Calculated properties

r²SCAN gives Fr5AuBr4 (100) (#139) (d_slab = 7.8 Å) a surface energy σ of 0.19 J/m2.
DFT-LDA predicts that the (100) surface of SrNiAgGe (P4/nmm) (4.0 Å film) (remark: doubtful: it includes the strain energy of another functional's geometry) has a surface energy σ of 1.15 J/m2.
r2SCAN+SOC predicts that Nb4V2Mo3 (0001) (#164) (d_slab = 16.3 Å) has a surface energy σ of 3.02 J/m2.
r²SCAN predicts that MoCoGe (001) (#62) (d_slab = 3.5 Å) has a surface energy σ of 1.96 J/m2.